Task: estimate the r2SCAN+rVV10 result for a slab model of the orthorhombic Pca21 Hf0.5Zr0.5O2 (010) surface (free-standing, 6 cation layers) (polar axis c, Hf and Zr in alternate planes, with 1 × (3 O replaced by 2 N) on each face per 27 Å² cell) (remark: not checked against measurements).
Answer: ratio of mid-film to bulk polar displacement along the bulk polar direction 108 %, magnitude of the lateral cation–anion polar displacement at the film's mid-thickness 0.312 angstrom and mid-film cation–anion polar displacement (out-of-plane magnitude) 0.003 angstrom

Task: estimate the r2SCAN+rVV10 result for a slab model of the orthorhombic Pca21 ZrO2 (101) surface (free-standing, 6 cation layers) (polar axis c, bare) (remark: not checked against measurements; it may have no barrier to the lower form; only metastable).
Answer: ratio of mid-film to bulk polar displacement along the bulk polar direction 51 %, magnitude of the lateral cation–anion polar displacement at the film's mid-thickness 0.145 angstrom and mid-slab polar offset of cations from anions in the direction of the positive surface 0.068 angstrom

Task: estimate the r2SCAN+rVV10 result for a slab model of the orthorhombic Pca21 HfO2 (111) surface (free-standing, 5 cation layers) (polar axis c, with 1 × (O replaced by 2 F) on each face per 45 Å² cell) (remark: not checked against measurements).
Answer: ratio of mid-film to bulk polar displacement along the bulk polar direction 72 %, magnitude of the lateral cation–anion polar displacement at the film's mid-thickness 0.210 angstrom and mid-slab polar offset of cations from anions in the direction of the positive surface 0.064 angstrom

Task: estimate the r2SCAN+rVV10 result for the 7-cation-layer free-standing (0001) slab of hexagonal wurtzite AlN (P63mc) (2×2 cell, with 3 × (OH⁻ added on the positive face and H⁺ added on the negative face) per 33 Å² cell) (remark: not checked against measurements).
Answer: ratio of mid-film to bulk polar displacement along the bulk polar direction 104 %, magnitude of the lateral cation–anion polar displacement at the film's mid-thickness 0.000 angstrom and mid-slab polar offset of cations from anions in the direction of the positive surface 0.612 angstrom